{"formula": "homonuclear pair of neutral osmium atoms in isolation", "case": "lowest electronic state found, classical scattering by the repulsive part of the potential, by centre-of-mass energy", "xc": "scalar-relativistic r2SCAN", "remark": "not checked against measurements", "σ_m at 100 eV [Å²]": 5.12, "σ_m at 300 eV [Å²]": 3.57, "σ_m at 1000 eV [Å²]": 2.19, "σ_m at 3000 eV [Å²]": 1.30}